Compound; Case; Functional; Remark; Defect transition level (0/-1) above E_V of Al0.25Ga0.75As [eV]; (0/-1) charge transition level below the CBM of Al0.25Ga0.75As [eV]; Defect transition level (-1/-2) above E_V of GaAs [eV]; (-1/-2) charge transition level below the CBM of GaAs [eV]; Defect transition level (-1/-2) above E_V of Al0.25Ga0.75As [eV]; (-1/-2) charge transition level below the CBM of Al0.25Ga0.75As [eV]
substitutional Ga on the As site near the interface of Al0.25Ga0.75As grown pseudomorphically on GaAs(001); 0.9 Å from interface 1 on the GaAs side, site with 4 Ga neighbors; HSE06 hybrid DFT; "one site in one model; not converged with the cell's size; this method missed its lab check"; 0.52; 1.05; 0.76; 0.49; 0.89; 0.68